First-principles data

compound & symmetry & theory & incompressibility [GPa] \\
\hline
YAB (YAl3(BO3)4) & R32, rhombohedral & optB86b-vdW, Reuss's bound, as under hydrostatic pressure & 185 \\